Li1 O15 Ta6 [Pmc2$_{1}$]
functional: r²SCAN
formation energy per atom: -2.9 eV per atom

ThPt4Ge12 [Im-3]
functional: r²SCAN
formation energy per atom: -0.4 eV per atom

ScAs3O9 [Cc]
functional: r²SCAN
formation energy per atom: -1.8 eV per atom

Ir2 Pd1 Zn3 Zr3 [P$\bar{6}$2m]
functional: r²SCAN
formation energy per atom: -0.7 eV per atom

NpI2Br [C2/m]
functional: r2SCAN+rVV10
formation energy per atom: -1.5 eV per atom

Ce1 Cl1 F2 [Cmcm]
functional: r2SCAN+U
formation energy per atom: -3.9 eV per atom

Al1 Cr2 V3 [P4/mmm]
functional: r²SCAN
formation energy per atom: -0.1 eV per atom

CaCoGe2O6 [C2/c]
functional: r2SCAN+U
formation energy per atom: -2.2 eV per atom

O6 Pa1 Pb2 Rb3 [P$\bar{3}$m1]
functional: r²SCAN
formation energy per atom: -2.2 eV per atom

Co12 P7 Yb2 [P$\bar{6}$]
functional: r²SCAN
formation energy per atom: -0.7 eV per atom

Ge1 Lu1 Te3 Tl1 [P2$_{1}$/m]
functional: r2SCAN+rVV10
formation energy per atom: -0.8 eV per atom

La2WO6 [P21/c]
functional: r²SCAN
formation energy per atom: -3.2 eV per atom
observed: La2WO6 (phase not stated): formation enthalpy -2807 kJ/mol, or -3.233 eV/atom

Pd5AgAu6 [Cmmm]
functional: r²SCAN
formation energy per atom: -0.1 eV per atom

BiGaO2S [P4mm]
functional: r²SCAN
formation energy per atom: -1.3 eV per atom

I7 La3 Te1 [P3m1]
functional: r2SCAN+rVV10
formation energy per atom: -1.7 eV per atom

Ba1 O24 Si7 Yb6 [P2$_{1}$/m]
functional: r²SCAN
formation energy per atom: -3.3 eV per atom

ZrSnO4 [I41/a]
functional: r²SCAN
formation energy per atom: -2.7 eV per atom

C1 Mg1 Sb1 Sc2 [P4/mmm]
functional: r²SCAN
formation energy per atom: -0.7 eV per atom

Co1 Fe2 Sn1 [F$\bar{4}$3m]
functional: r²SCAN
formation energy per atom: 0.1 eV per atom

Zr3Ta4 [I4/mmm]
functional: r²SCAN
formation energy per atom: 0.1 eV per atom

Ba1 Sb1 Sn1 [P4/nmm]
functional: r2SCAN+rVV10
formation energy per atom: -0.7 eV per atom

Al1 Cu1 Pd1 Rh1 [F$\bar{4}$3m]
functional: r²SCAN
formation energy per atom: -0.6 eV per atom

Ir1 Sc2 Zr1 [Cmcm]
functional: r²SCAN
formation energy per atom: -0.6 eV per atom

In5 Ir2 Y4 [P2/m]
functional: r²SCAN
formation energy per atom: -0.7 eV per atom

Ag1 F9 K3 Ni2 [C2/m]
functional: r2SCAN+U
formation energy per atom: -2.5 eV per atom

CaAlCmO4 [I4mm]
functional: r²SCAN
formation energy per atom: -3.4 eV per atom

Cu3 Ga4 In1 Sr2 [P$\bar{4}$m2]
functional: r²SCAN
formation energy per atom: -0.3 eV per atom

Al3 Pt2 Sr1 [C2/m]
functional: r²SCAN
formation energy per atom: -1.0 eV per atom

Mn2 Ni1 Zr3 [P4/mmm]
functional: r²SCAN
formation energy per atom: -0.1 eV per atom

Pt5 W1 Zn4 [P4/mmm]
functional: r²SCAN
formation energy per atom: -0.5 eV per atom

Sr6In2N [Fm-3m]
functional: r²SCAN
formation energy per atom: -0.5 eV per atom

Co4 Ta1 Zn3 [I4/mmm]
functional: r²SCAN
formation energy per atom: -0.1 eV per atom